We ran r2SCAN on palladium interstitial at the extrinsic Frank partial in cubic Si (Fd-3m, #227) (Burgers vector 1/3⟨111⟩, line along ⟨110⟩, fault plane (111), core structure: 5/7 ring, with every atom fourfold, one defect per 15.4 Å of line) (remark: this method missed its lab check) and found that its dislocation binding energy of the defect with charge 0, positive if attractive is 1.04 eV.